Computed values

Within DFT (PBE), tetragonal FeNiB2 (iron nickel boride) [I-4m2] is found to have an electronic density of states near the Fermi level (within about 0.2 eV) of 0.540 states/eV per atom, a degree of spin polarisation around E_F of -28.53 % and a max. atomic spin moment m_s of 1.198 μ_B.